Simulation summary

## (010) MnFeAl12 surface (Amm2, No. 38), 4 Al termination above MnFeAl4
DFT (r2SCAN) results
mean of the two principal surface stresses (tension positive): 0.6 N/m